Computed values

* tetragonal Zr<sub>4</sub>AuAs(1 0 1) slab [P4/mcc, No. 124], 8.4 Å film: r2SCAN+SOC calculated bandgap energy 0.00 eV
* rhombohedral La<sub>6</sub>Li<sub>6</sub>BiSb<sub>7</sub> [R3, No. 146]: MACE-MPA-0 (machine-learned potential) G<sub>H</sub> 26.86 GPa, Young's modulus E in the Hill approximation 65.35 GPa, max. Γ phonon freq. (computed cell) 393.1 cm^-1, energy relative to the composition-weighted average of La<sub>3</sub>Li<sub>3</sub>Bi<sub>4</sub> and La<sub>3</sub>Li<sub>3</sub>Sb<sub>4</sub> in their I-43d forms 0.693 meV/atom, Poisson's ratio (Voigt–Reuss–Hill average) 0.216, polycrystalline longitudinal elastic wave velocity v<sub>l</sub> 3.461 km s⁻¹
* V2MoSi [Ama2], (110) surface, 5.8 Å film: hybrid DFT (HSE06) work function 4.06 eV
* Ca3Pt8In [R3m]: DFT (r2SCAN) lattice parameter a 5.391 Å, unit-cell edge length c 26.40 Å
* In3Ga2AlSb6 [P-4m2], Cd substituting for Ga, 1 in 4: MACE-MPA-0+D3(BJ) (machine-learned potential) substitutional energy 0.41 eV
* monoclinic NaAlP<sub>2</sub>Se<sub>6</sub> [C2, No. 5], two-dimensional crystal, 3 layers: vdW-DF3-opt2 electron affinity (EA) 4.23 eV
* BaCN2 [R-3c], Al substituting for C, 1 in 12: hybrid DFT (HSE06) average distance from the dopant site to its 2 nearest neighbors 1.726 Å, relative change in mean atomic volume 1.138 %
* Ag4CuIn3 [P3m1], (11-20) surface, 4.6 Å film: DFT (PBEsol) (remark: doubtful) DOS near E<sub>F</sub> (about ±0.2 eV) 0.411 states/eV per atom